Simulation summary

| Crystal | Symmetry | Theory | DOS within ~0.2 eV of E<sub>F</sub> [states/eV per atom] |
|---|---|---|---|
| NiAl | P6/mmm | r²SCAN+SOC | 0.357 |